| Formula | Symmetry | Functional | Electron density of states mass [m_e] | Effective density of conduction states at 300 K [per cm³] | Distance to the next conduction band [eV] | Hole mass [m_e] | Hole density of states mass [m_e] | Effective density of valence states at 300 K [per cm³] |
|---|---|---|---|---|---|---|---|---|
| rhombohedral Mg2ScNbO6 | No. 146 | r2SCAN | 14 | 1.3e+21 | 0.01 | 2.7 | 4.2 | 2.2e+20 |